Task: estimate the MS1 result for the neutral Ru vacancy (V(Ru)) (site 1 of 2) in Ru2Pt5AgAl7 (space group Cm) (supercell of 45 atoms).
Answer: density of states within about 0.4 eV of the Fermi energy 0.534 states/eV per atom

Q: What does HSE give for Mg substituting for Ta in TaS2 (space group R-3m) (1 in 8) (remark: doubtful)?
A: The density of states within about 0.4 eV of the Fermi energy is 0.301 states/eV per atom.

Q: What does BEEF-vdW give for Sn on the Pt site (Sn(Pt)) in L12 CoPt3 (on 1 of 24 sublattice sites)?
A: The density of states within about 0.4 eV of the Fermi energy is 1.216 states/eV per atom, the near-EF spin polarization is -47.16 % and the maximum spin magnetic moment on a single atom is 1.919 Bohr magnetons.

Task: estimate the OFR2 result for NiAu3 (space group P4/mmm).
Answer: density of states within about 0.4 eV of the Fermi energy 0.926 states/eV per atom